{"formula": "alpha-cristobalite SiO2 (101) surface carrying 4.9 × 10¹⁴ single silanols/cm²", "case": "band of the Hf-O stretch of OH bonded to Hf and In (one mode per cell) at the reacting site after the step Hf-O-H* + InMe3 → Hf-O-InMe2* + CH4 (earlier: HfCl4 binds at O-H and loses Cl as HCl, then H2O replaces the grafted group's Cl with OH, releasing HCl (three times)), 1.6 nm² cell", "xc": "PBEsol", "remark": "such values missed their lab check in r2SCAN+rVV10; noisy force constants; the product may have lower forms", "harmonic wavenumber [cm-1]": 550}
{"formula": "gaseous Al(MeCp)Me", "case": "name: methyl(methylcyclopentadienyl)aluminium", "xc": "binary-encounter-Bethe (BEB) theory on G0W0 levels//ωB97X-D3(BJ)", "remark": "not checked against measurements", "electron energy at the ionization cross section maximum [eV]": 66}
{"formula": "β-N4Si3", "sg": "No. 176", "case": "H–vacancy complex (H_{i}–v_{N}), on the N site with 3 Si neighbours at a mean 1.73 Å, net spin 1 μB at charge +1 and 0 μB at charge 0, in a metastable form at charge 0", "xc": "r2SCAN + one-dimensional multiphonon theory with HSE06 coupling", "remark": "one charge is never the lowest (negative U); a lower electronic state was found; such values missed their lab check badly, and real capture can be far faster", "direct multiphonon hole capture cross-section at 300 K, charge state 0 [cm²]": 2.8e-17}
{"formula": "(2×1) reconstruction of clean Si(001)", "case": "gain peak (mostly the As-H stretch of AsH2 bonded to Si) in the infrared difference spectrum (after less before, reacting groups only, field normal to the surface, 20 cm-1 line width) of the step AsH3(g) → AsH2* + H* (at the two atoms of one dimer (bare Si and bare Sn)), 2.4 nm² cell", "xc": "r2SCAN+rVV10", "remark": "not checked against measurements; the product may have lower forms", "infrared intensity per cell of a single line as high as the gain peak [km/mol]": 3.1}
{"formula": "Ti", "sg": "No. 194", "case": "unsupported (10-11) film with a thickness of 1.11 nm, made, 10 atomic layers, both faces Ti-terminated and cut 0.37 Å above the next layer, 300 K, current along [11-2-3]", "xc": "r2SCAN", "remark": "not checked against measurements; magnetic here, unlike the bulk, perhaps spuriously; functionals differ widely on its moments", "ballistic-limit G/W (chemical potential shift Δμ = -0.2 eV) [G₀/nm]": 4.80, "ballistic-limit G/W (chemical potential shift Δμ = -0.1 eV) [G₀/nm]": 3.68, "ballistic-limit G/W (chemical potential shift Δμ = +0.1 eV) [G₀/nm]": 3.82, "ballistic-limit G/W (chemical potential shift Δμ = +0.2 eV) [G₀/nm]": 4.09}
{"formula": "clean Ta(110)", "case": "reaction GaMe3 → GaMe2* + Me* (dissociative adsorption), 1.23 nm² cell", "xc": "rev-vdW-DF2//r2SCAN+rVV10", "remark": "r2SCAN+rVV10 missed its lab check on barriers", "surface reaction barrier from the adsorbed reactant, E_act [eV]": 0.09, "saddle-point energy relative to the separated reactants [eV]": -1.62, "barrier for the reverse reaction [eV]": 1.05}
{"formula": "rutile SnO2", "sg": "P42/mnm", "case": "Ca on Sn's site, net spin 2 μB at charge +2 and 3 μB at charge +1, in a metastable form at charge +2", "xc": "DD-r2SCAN", "remark": "may be a broken-symmetry spin state; the spin is unsure", "double donor level (2+/+) above E_v [eV]": 0.61, "double donor level (2+/+) below E_c [eV]": 3.37}
{"formula": "amorphous In-Ga oxide (In:Ga = 2:1)", "case": "O atom (bonded to 2 In and 1 Ga; 3.58 Å from the defect) at an O vacancy (charge +2; the missing O was bonded to 2 In and 1 Ga; nearest metals Ga at 2.1 Å, In at 2.3 Å, In at 2.4 Å, In at 3.4 Å and In at 3.6 Å)", "xc": "LAK on r2SCAN geometries", "remark": "such values missed their lab check; a learned potential made the glass", "¹⁷O NMR quadrupolar coupling parameter C_Q [MHz]": 4.64}
{"formula": "reaction CoCp(CO)2(g) + 6 H2O2(g) → Co(s) + 7 CO2(g) + 17/2 H2(g)", "xc": "optB88-vdW//rev-vdW-DF2", "remark": "this method missed its lab check, putting depositions too far uphill", "ΔE_elec of reaction [eV]": -16.83, "Δ_rG at 200 °C, p_i = 1 bar for every gas [eV]": -22.97, "Δ_rG at 300 °C, p_i = 1 bar for every gas [eV]": -23.93, "Δ_rG at 400 °C, p_i = 1 bar for every gas [eV]": -24.89}
{"formula": "gaseous Pt(CO)3(NH3)", "case": "name: amminetricarbonylplatinum", "xc": "CCSD(T)//ωB97X-D3(BJ)", "remark": "not checked against measurements", "ionisation energy (vertical) [eV]": 8.47, "adiabatic IE [eV]": 7.48, "EA (vertical) [eV]": 0.30, "adiabatic electron affinity for forming the anion as weakly bound fragments [eV]": 1.26, "vertical electron detachment energy of the weakly bound anionic fragment complex [eV]": 1.45}
{"formula": "α-Al2O3", "case": "Zn–F complex (ZnAl–FO), charge +1, spin 1/2, about C1 symmetry, nucleus: O with 3 Al at 1.84 to 1.95 Å and 1 Zn at 1.91 Å, 2.78 Å from the atom with the most spin", "xc": "r2SCAN on HSE06 geometries", "nuclear quadrupole coupling constant of ¹⁷O [MHz]": 2.72, "net spin within the atom's Voronoi cell [electrons]": 0.044}
{"formula": "capacitor stack at 0 V (film: wurtzite Al0.86Sc0.14N (0001), both electrodes: Mo-terminated MoN (0001))", "case": "8 cation planes thick, ordered alloy with zigzag chains of the rarer cation, NiAs-type MoN strained to fit the film, abrupt single-domain model", "xc": "r2SCAN+rVV10", "remark": "not checked against measurements", "out-of-plane polarisation at the film centre normalised to the bulk value [%]": 102}
{"formula": "4H-CSi", "case": "Sc–Ga complex (ScSi–GaSi), 4H polytype, charge -1, spin 1/2, on the hexagonal site of Si and the quasi-cubic site of Si, about Cs symmetry, nucleus: C with 4 Si at 1.87 to 1.90 Å, 2.82 Å from the atom with the most spin, mean of 2 alike", "xc": "r2SCAN on HSE06 geometries", "remark": "in a test radical the isotropic part was over 25% off the all-electron value", "¹³C isotropic hyperfine parameter a_iso [MHz]": 15.9, "dipolar part of the ¹³C hyperfine interaction, (A∥ − A_iso)/2 [MHz]": 6.30}
{"formula": "NZr", "sg": "No. 225", "case": "vacancy-mediated Rh diffusion, on N's site, paired with a vacancy of N, rich limits set by the pure elements or spontaneous vacancies, ignoring other compounds", "xc": "PBEsol on r2SCAN geometries", "remark": "the same calculation in r2SCAN missed its lab check; diffusion in real samples may be far faster", "diffusion activation energy at the equilibrium vacancy concentration under Zr-rich conditions [eV]": 3.28, "diffusion activation energy at the equilibrium vacancy concentration under N-rich conditions [eV]": 6.25}
{"formula": "insertion reaction SiCl4 + GeH2 → GeH2ClSiCl3 in the gas phase", "xc": "ωB97M-V//ωB97X-D3(BJ)", "Eckart transmission coefficient for the highest-energy transition state at 100 °C": 1, "Eckart transmission coefficient for the highest-energy transition state at 200 °C": 1, "Eckart transmission coefficient for the highest-energy transition state at 300 °C": 1, "Eckart transmission coefficient for the highest-energy transition state at 400 °C": 1}
{"formula": "amorphous In-Ga-O with In:Ga = 1:5", "case": "Ga atom (bonded to 5 O at 1.87 to 2.10 Å), defect-free, quenched sample 7", "xc": "r2SCAN with semicore states", "remark": "such values missed their lab check; a learned potential made the glass", "⁷¹Ga QCC (C_Q) [MHz]": 23.2}